Simulation summary

CHGNet 0.3.0 (machine-learned potential) gives yttrium scandium gallium oxide (YScGa2O6) (P-3m1, no. 164) (-1.5% biaxial strain in the (10-10) plane) an average volume per atom of 11.9 Å³/atom. CHGNet 0.3.0 (machine-learned potential) gives Si2CGe (P3m1, no. 156) (remark: doubtful: it relaxed to a cell whose proportions differ from the given one's by over 8%) an average volume per atom of 14.5 Å³/atom.